{"compound": "beta-germanium(IV) nitride", "method": "BLYP", "me* [m0]": 0.24}
{"compound": "ilmenite-type cadmium metastannate", "method": "MS2", "me* [m0]": 0.18}
{"compound": "Al₃CoNi₃Pt", "space_group": "Pm", "system": "sheared by +6.75% between the [001] and [010] axes", "method": "DFT-PBEsol", "electronic DOS in a window of about ±0.2 eV centered on the Fermi energy [states/eV per atom]": 0.575, "strain energy per atom [meV per atom]": 16.86, "shearing stress (τ) [GPa]": 6.683}
{"compound": "half-Heusler HfNiPb", "method": "PET-OMat-S (machine-learned potential)", "isotropic shear modulus μ (Hill approximation) [GPa]": 65.86, "Young's modulus (Voigt–Reuss–Hill average) [GPa]": 166.8, "C11 [GPa]": 221.6, "C12 [GPa]": 67.25, "C44 [GPa]": 59.23, "ν (Hill average)": 0.266}
{"compound": "Sr2MnSbO6", "space_group": "I4/mmm", "method": "PBE+U", "largest single-site spin moment (m_max) [Bohr magnetons]": 3.830}
{"compound": "InZnSiN3", "space_group": "Cc", "system": "-1.2% biaxial strain in the (001) plane", "method": "DFT-PBEsol", "harmonic average of the effective mass of holes over crystal directions [m0]": 0.800, "strain energy per atom [meV per atom]": 4.064, "average of the two in-plane principal stresses (tension taken as positive) [GPa]": -4.527}
{"compound": "Si₅Sn", "space_group": "C2/m", "method": "GFN1-xTB (tight binding)", "V/N [Å3/atom]": 23.4}
{"compound": "Ag₆AsO₈P", "space_group": "P23", "system": "external pressure of 16 GPa", "method": "PBE+D3", "calculated electronic band gap [eV]": 0.00}